| Formula | System | Theory | Remark | Result |
|---|---|---|---|---|
| ZrF₄(100) in the β phase | reaction Zr* + 4 F* + 3 HCl(g) → Zr vacancy + ZrFCl3(g) + 3 HF(g) at a top Zr atom (originally bonded to 6 F), 1.54 nm² slab cell | ωB97M-V//r²SCAN+rVV10 | r2SCAN+rVV10 missed its lab check on which materials etch | overall reaction energy per removed atom 4.15 eV |
| ZnO | lithium replacing zinc (LiZn), 1×10²⁰ cm⁻³ of defects in the -1 charge state, neglecting phonon-carrier scattering | PBEsol (partly with r²SCAN force constants) + T-matrix and Boltzmann transport | the same calculation in r2SCAN missed its lab check on dopants that give free carriers; the defect's scattering is probably a little low | 300 K lattice thermal conductivity k_⊥c 37.1 W/(m·K); lattice thermal conductivity along the c axis at 300 K 40.4 W/(m·K) |